Calculated properties

Formula & Space group & Case & Method & Result \\
\hline
scandium titanium phosphide Sc3Ti5P8 & R-3m, #166 & - & DFT (PBEsol) & density of states within about 0.4 eV of the Fermi level 0.501 states/eV per atom \\
Mn-Pd-Al compound MnPd2Al4 & R-3m, #166 & (10-11)-layered antiferromagnetic order & HISS & density of states within about 0.4 eV of the Fermi level 0.251 states/eV per atom; largest spin moment on one atom 3.968 μB \\
Ge6 Mo2 Si2 Ta1 W1 & Imm2, #44 & - & DFT (PBEsol) & density of states within about 0.4 eV of the Fermi level 0.299 states/eV per atom \\
hafnium niobium oxide HfNbO4 & Pc, #7 & - & WC & density of states within about 0.4 eV of the Fermi level 0.443 states/eV per atom \\
Al5 As4 Bi3 Ga2 & R3m, #160 & keeping the Ga2Al5P4Bi3 lattice & DFT (PBEsol) & density of states within about 0.4 eV of the Fermi level 0.099 states/eV per atom; shear modulus (Hill average) 27.64 GPa; Young's modulus (Hill average) 73.56 GPa; elastic constant C11 114.0 GPa; elastic constant C12 54.40 GPa; elastic constant C13 45.64 GPa \\
zirconium titanium silicide Zr3Ti2Si3 & Cmcm, #63 & +1% (100) biaxial strain & DFT (PBEsol) & density of states within about 0.4 eV of the Fermi level 0.897 states/eV per atom; energy relative to the unstrained cell 1.443 meV/atom; mean in-plane stress, positive in tension 1.398 GPa \\
Al3 Ge1 Mn1 Si1 Y3 & P-6, #174 & spin polarisation off & WC & density of states within about 0.4 eV of the Fermi level 0.759 states/eV per atom \\
YFeSi & Pnma & - & WC & density of states within about 0.4 eV of the Fermi level 1.060 states/eV per atom \\
As2 Pb1 Sb2 Sn1 Zn2 & C2, #5 & - & vdW-DF3-opt2 & density of states within about 0.4 eV of the Fermi level 0.155 states/eV per atom \\
platinum palladium selenide Pt2PdSe6 & P-31m, #162 & ordered, space group P-31m, 67% unlike pairs & TPSS & density of states within about 0.4 eV of the Fermi level 0.300 states/eV per atom \\
Fe-Co-Ni compound Fe14CoNi & I4/mmm, #139 & +1% (001) biaxial strain & DFT (PBEsol) & density of states within about 0.4 eV of the Fermi level 0.927 states/eV per atom; spin polarisation near the Fermi level 4.52 %; largest spin moment on one atom 2.438 μB; energy relative to the unstrained cell 1.532 meV/atom; mean in-plane stress, positive in tension 2.605 GPa \\
lead tin niobium oxide Pb2SnNb3O9 & Cmmm, #65 & +2.25% shear deformation between [100] and [001] & DFT (r2SCAN) & density of states within about 0.4 eV of the Fermi level 0.362 states/eV per atom; energy relative to the unstrained cell 0.373 meV/atom; shear stress 0.453 GPa \\
zirconium titanium palladium silicide ZrTiPd2Si2 & P-4m2, #115 & ordered, space group P-4m2, 67% unlike pairs & DFT (PBEsol) & density of states within about 0.4 eV of the Fermi level 0.831 states/eV per atom; energy relative to the P-4m2 order with 100% unlike pairs 396.7 meV/atom \\
Rh-Pt-In-Sn compound Rh2Pt4In7Sn & Pm, #6 & - & DFT (PBEsol) & density of states within about 0.4 eV of the Fermi level 0.493 states/eV per atom \\
zirconium cobalt silicide Zr3Co4Si4 & Immm, #71 & -2.4% biaxial strain in (001), no Poisson relaxation & DFT (r2SCAN) & density of states within about 0.4 eV of the Fermi level 0.609 states/eV per atom; mean in-plane stress, positive in tension -12.28 GPa \\
silver aluminum fluoride Ag3AlF8 & C222, #21 & - & AM05 & density of states within about 0.4 eV of the Fermi level 0.532 states/eV per atom \\